## orthorhombic InGa₃N₄ (Amm2), +2% biaxial strain in the (001) plane, other dimensions held
r2SCAN results
average nearest-neighbour interatomic distance: 1.997 Å
shortest bond length from In to its first coordination sphere: 2.118 Å
longest In–neighbour distance in the first coordination sphere: 2.146 Å

## tetragonal Ba₄Ge₃O₁₀ (I4/mmm), on the lattice of Ba4Sn3O10
r2SCAN results
average nearest-neighbour interatomic distance: 2.153 Å
average Ge-site bond length (6 nearest neighbors): 2.011 Å

## W3MoSe2Te6 (P3m1), +2.4% uniaxial strain along [1-100], other dimensions held
r²SCAN+rVV10 results
average nearest-neighbour interatomic distance: 2.679 Å
shortest bond length from W to its first coordination sphere: 2.576 Å
longest W–neighbour distance in the first coordination sphere: 2.729 Å

## tetragonal Pd₅Sn₇ (I4mm), -4.5% uniaxial strain along [100], other dimensions held
r2SCAN results
average nearest-neighbour interatomic distance: 2.640 Å
shortest bond length from Pd to its first coordination sphere: 2.536 Å
longest Pd–neighbour distance in the first coordination sphere: 3.142 Å

## tetragonal YFe₂Ga₂C (P4/mmm), +3% biaxial strain in the (001) plane, other dimensions held
r2SCAN results
average nearest-neighbour interatomic distance: 2.268 Å
shortest bond length from C to its first coordination sphere: 1.972 Å
longest C–neighbour distance in the first coordination sphere: 1.972 Å

## tetragonal CaPdPtGa₂ (I4̄m2), on the lattice of CaPdCuGa2
r2SCAN results
average nearest-neighbour interatomic distance: 2.642 Å
average Pt-site bond length (4 nearest neighbors): 2.484 Å

## hexagonal ZrZnCu (P6̄m2), on the lattice of ZrAuCu
r2SCAN results
average nearest-neighbour interatomic distance: 2.699 Å
average Zn-site bond length (11 nearest neighbors): 2.857 Å

## PtAu2Zn3 (P4/mmm), on the lattice of NiAu2Zn3
r2SCAN results
average nearest-neighbour interatomic distance: 2.636 Å
average Pt-site bond length (8 nearest neighbors): 2.598 Å

## rhombohedral Hg₆ZnS₂Se₅ (R3m), +2.25% shear strain between [0001] and [1-100]
r2SCAN results
average nearest-neighbour interatomic distance: 2.577 Å
shortest bond length from Zn to its first coordination sphere: 2.448 Å
longest Zn–neighbour distance in the first coordination sphere: 2.553 Å

## WC-type TaC (P-6m2), +1.12% shear strain between [11-20] and [1-100]
r2SCAN results
average nearest-neighbour interatomic distance: 2.264 Å
shortest bond length from C to its first coordination sphere: 2.264 Å
longest C–neighbour distance in the first coordination sphere: 2.271 Å

## Ru2RhNiAl4 (Pmm2), -3% uniaxial strain along [100], other dimensions held
r2SCAN results
average nearest-neighbour interatomic distance: 2.499 Å
shortest bond length from Rh to its first coordination sphere: 2.484 Å
longest Rh–neighbour distance in the first coordination sphere: 2.970 Å

## tetragonal CuTaAl₆ (P4/mmm), on the lattice of TiTaAl6
r2SCAN results
average nearest-neighbour interatomic distance: 2.705 Å
average Cu-site bond length (12 nearest neighbors): 2.790 Å